Simulation summary

HSE06+D3(BJ) gives C12H12N2Te2 (space group P-1) a theoretical electronic band gap of 2.14 eV.
r2SCAN meta-GGA gives YS2 (space group C2/m) (on the lattice of LuS2) an arithmetic mean of the Voigt and Reuss shear moduli of 35.25 GPa, an aggregate Young's modulus Y (VRH) of 94.21 GPa, a Poisson's ratio (Voigt–Reuss–Hill average) of 0.337, an isotropic aggregate VP of 6.037 km/s and a shear sound speed (polycrystalline) of 2.997 km/s.
DFT (PBEsol) predicts that Ga2CuPt2MnTi2 (space group P-4m2, no. 115) has a formation enthalpy of -0.59 eV per atom.
optB88-vdW predicts that Ni3Pb4 intermetallic (space group R-3m, no. 166) has an average DOS within approximately ±0.2 eV of the Fermi level of 0.540 states/eV per atom.
r2SCAN meta-GGA gives Fe2MnPd (space group Fm-3m) (at 15 GPa) (remark: doubtful) a mean atomic volume of 12.3 Å3/atom.
HSE06 hybrid DFT gives ZrSnS4 (zirconium tin sulfide) (space group P-4m2, no. 115) (-3% strain applied along the [001] axis) a theoretical electronic band gap of 1.87 eV.
AM05 predicts that Ga3InN3Sb (space group Cm, no. 8) has a mean atomic volume of 19.0 Å3/atom.
G0W0+BSE predicts that CS2 (carbon bisulfide) (space group P42/mnm, no. 136) (at a pressure of 4 GPa) has an Eb^exc of the direct-exciton ground state of 1.094 eV, a lowest optically allowed excitonic transition energy of 3.367 eV and a BSE refractive index at 589 nm of 2.243.
r2SCAN-L predicts that antiperovskite InSc3N (at a pressure of 6 GPa) has a theoretical electronic band gap of 0.00 eV.
HSE06 hybrid DFT predicts that Ga4AgCuAs2Te4 (space group C222, no. 21) (at a pressure of 8 GPa) has a lattice parameter along the a axis of 5.700 angstrom, a unit cell dimension b of 17.77 angstrom, a cell parameter along the c axis of 5.704 angstrom, a density ρ of 6.383 g/cm^3, a mean nearest-neighbour (NN) spacing of 2.457 angstrom and a minimum distance from Ga to its nearest neighbors of 2.404 angstrom.
DFT (PBEsol) predicts that Co7Cu intermetallic (space group Fm-3m, no. 225) has an incompressibility of 239 GPa.
PET-MAD-S 1.6 (machine-learned potential) predicts that GeSi4C5 (space group P3m1, no. 156) has a mean atomic volume of 10.7 Å3/atom.
HSE03 gives SrSn2Se3 (strontium tin selenide) (space group Immm, no. 71) (-2.4% strain applied along the [010] axis) a theoretical electronic band gap of 0.80 eV.
r2SCAN-L gives V2Pb (space group I4/mmm) a mean atomic volume of 16.8 Å3/atom.
SCAN predicts that Ag2B2S3Se (space group P1, no. 1) (P1 configuration, 42% heteroatomic pairs) (remark: doubtful: it includes the strain energy of another functional's geometry) has a formation enthalpy of -0.28 eV per atom.
DFT (PBEsol) gives Zn2CrAl3O8 (zinc chromium aluminum oxide) (space group R-3m, no. 166) a largest on-site spin moment of 2.799 μ_B.